First-principles data

At the r2SCAN meta-GGA level, PtIrB (Fdd2) shows a formation energy of -0.25 eV per atom. At the r2SCAN, from the optical spectrum level, FeSc3 (Cmcm) shows a plasma frequency of the Drude term of 1.48 eV. According to r2SCAN meta-GGA, the (11-20) surface plane of Cs2I4O11 (P63) has a surface energy γ of 0.23 J/m2. At the r2SCAN meta-GGA level, the (01-18) surface plane of SrAl2O7B2 (R-3c) shows a surface energy γ of 0.84 J/m2. According to r2SCAN meta-GGA, the (0001) surface plane of chromium dinitride (P63/mmc) (no spin) (remark: may be polar) has a surface energy γ of 2.91 J/m2. According to r2SCAN meta-GGA, Ti6O2N (P-31m) has a density of 5.08 g/cm3, an energy above the convex hull of competing phases of 23 meV per atom, an E_coh per atom of 6.07 eV per atom and a DOS at EF of 0.67 per eV per atom. According to Boltzmann equation in r2SCAN, MgZn2As2O8 (P21/c) has an off-diagonal fraction κOD/κL at 300 K (BTE, r2SCAN) of 18.22 %, a κL,max/κL,min at 300 K (r2SCAN, BTE) of 1.53, a smallest eigenvalue of the κL tensor at 300 K (r2SCAN-BTE) of 1.78 W/(m·K), a r2SCAN BTE mode-averaged phonon linewidth normalized by frequency at 300 K of 3.32 %, a BTE-calculated mean phonon thermal conductivity κph at 300 K using the r²SCAN functional of 2.17 W/(m·K) and a direction-averaged κL (r2SCAN, 300 K, 20 nm grains) of 1.37 W/(m·K). At the HSE06 hybrid DFT level, In2Ba3P4 (C2/c) shows a calculated smallest valence-to-conduction band separation at the same k-point of 1.84 eV, a density of 4.68 g/cm3 and an energy above the convex hull of competing phases of -26 meV per atom. At the r2SCAN+U level, Mo2AlNiO8 (P1) shows a formation energy of -2.11 eV per atom. According to r2SCAN meta-GGA, Hf2Zr2C3 (C2/c) has a cell volume per atom of 14.6 Å3/atom. At the r2SCAN meta-GGA level, CaSb2Te4 (R-3m) shows a cell volume per atom of 34.1 Å3/atom. According to r2SCAN meta-GGA, the (111) surface plane of HgZr3 (Pm-3n) has a work function Φ of 3.45 eV. At the r2SCAN meta-GGA level, Zr5Ge4 (P41212) shows a rigidity modulus of 78 GPa and a Young's modulus (Y) of 195 GPa. According to r2SCAN meta-GGA, Mo2Ti2C3 (R-3m) has a magnetic moment of 0.00 Bohr magnetons per atom. According to r2SCAN meta-GGA, InLa3Te6 (Cmc21) has a density of 5.76 g/cm3, an energy above the convex hull of competing phases of 22 meV per atom and an E_coh per atom of 4.29 eV per atom. According to HSE06 hybrid DFT, Zr2HgO5 (Cmcm) has a cell volume per atom of 14.8 Å3/atom. According to r2SCAN+rVV10, Zn4Te3S (P-43m) has a formation energy of -0.60 eV per atom. At the r2SCAN meta-GGA level, Mg2CdSe3 (Cmc21) shows a cell volume per atom of 27.1 Å3/atom. At the r2SCAN meta-GGA level, the (110) surface plane of Nb5Si4 (P41212) shows a surface energy γ of 1.74 J/m2. According to HSE06 with spin-orbit coupling where it matters, at 300 K, CuAu-ordered GaAlAs2 (P-4m2) has a hole density-of-states effective mass (HSE06) of 0.60 m0. At the r2SCAN meta-GGA level, the (110) surface of LiAlTiO4 (Imma) (remark: may be polar) shows a surface energy γ of 1.34 J/m2. At the derived from AMSET without the carriers' screening of phonons (r2SCAN's bands fitted to HSE06's, with spin-orbit coupling), and from the phonons' Boltzmann equation (r2SCAN+rVV10) level, InAgTeSe (Cc) (temperature: 300, bands: hse06, carriers: holes, doping: 19) shows a maximum p-type thermoelectric figure of merit at 300 K (calculated κL) of 0.173. According to Meep, on r2SCAN+U with the gap of HSE06, Mo3Ni2O8 (P63mc) has a polarization extinction ratio (PER) of the wire grid at 365 nm of 6.6 dB and a wire grid polarizer transmission (365 nm) of 86 %. According to r2SCAN meta-GGA, AlInO3 (R-3) has a density of 6.00 g/cm3, an energy above the convex hull of competing phases of 60 meV per atom and an E_coh per atom of 5.42 eV per atom.